Cr2YKO6 in P4/mmm, tetragonal
functional: PET-OMat-S (machine-learned potential)
mean atomic volume: 11 Å³ per atom

AlGaNP in P3m1, trigonal
functional: LAK
remark: doubtful: it includes the strain energy of another functional's geometry
ΔH_f: -0.6 eV atom⁻¹

SiGe9 in Imm2, orthorhombic
functional: SevenNet-l3i5 (machine-learned potential)
mean atomic volume: 23 Å³ per atom

V2Au4O7 in P-3m1, trigonal
functional: DFT-r2SCAN
mean atomic volume: 14 Å³ per atom

TiGe2O6 in C222, orthorhombic, using the TiSi2O6 cell parameters
functional: PW91
theoretical energy gap: 4.1 eV

gamma-Ge3N4 in Fd-3m
functional: DFT-PBE
energy relative to the P63/m phase: 67.33 meV per atom

Sn3Ge3N8 in R-3m, +2.25% biaxial strain in the (0001) plane
functional: PBE+D3(BJ)
electron band mass: 0.10 m_0

2H-CuGaO2 in P63/mmc
functional: PW91
theoretical energy gap: 1.0 eV
experiment: CuGaO2 (delafossite): optical gap = 3.6 eV (direct absorption edge)